First-principles data

Task: estimate the r2SCAN+rVV10 result for the band of the C-C stretch of CH bonded to two C and Ru (mixed with the bend of CH bonded to two C and Ru; the lower in wavenumber of 2 such; 2 modes per cell) at the reacting site before the step O-Ru(EtCp)* + N2H4 → O-Ru(NHNH2)* + EtCpH (earlier: Ru(EtCp)(dmpd) binds at O-H and loses dmpd as Hdmpd; dmpd = 2,4-dimethylpentadienyl) on (101) surface of α-cristobalite SiO2 with 4.9 Q³ silanols/nm² (cell area 1.6 nm²) (remark: such values missed their lab check in r2SCAN+rVV10).
Answer: min. harmonic freq. in the band 1374 cm⁻¹ and highest harmonic frequency in the band 1407 cm⁻¹

Q: What does r2SCAN+rVV10 give for the band of the antisymmetric deformation of CH3 bonded to C (2 modes per cell) at the reacting site after the step Si-H* + Ru(EtCp)(dmpd) → Si-Ru(EtCp)* + Hdmpd (dmpd = 2,4-dimethylpentadienyl) on Si(100)-(2×1), with one H on each dimer atom (1.2 nm² cell) (remark: the product may have lower forms)?
A: The min. harmonic freq. in the band is 1477 cm⁻¹ and the highest harmonic frequency in the band is 1487 cm⁻¹.